Simulation summary

[revTPSS] ordered Ge₀.₅Si₀.₅O₂ [#113], (001) surface plane, film 11.2 angstroms in thickness: ionization potential = 6.34 eV
[rVV10] VMn₂Se₃ [#6], Fe_Mn center (8-fold site), 1 out of 8: lattice constant a = 7.101 Å, lattice constant b = 3.554 Å, lattice constant c = 9.742 Å, mean distance from the doped site to its 8 nearest neighbours = 2.575 Å, change in volume per atom = -0.940 %